At the HSE06 trap levels in a multiphonon trap-assisted tunnelling and Tsu-Esaki device model level, a 3-fold coordinated fluorine atom in a 3.2 nm HfO2 dielectric (1.3 nm SiO2 underlayer, +0.2 V dipole) shows a log₁₀ of the gate dielectric leakage in A/cm² of -4.36.